Simulation summary

According to r2SCAN ΔSCF, C on Si's site next to interstitial Li in alpha-quartz SiO2 [P3221] (charge -1, atom: C with 2 O at 1.33 to 1.36 Å, part of the defect) (remark: such values missed their lab check) has a C 1s binding energy minus that of carbon substituting for silicon in charge state 0 of -5.68 eV, a C 1s BE shift due to initial-state effects, relative to the C-on-Si defect at q = 0 of -5.34 eV and a final-state screening term in ΔEB(C 1s) relative to C_Si(q = 0) of -0.34 eV.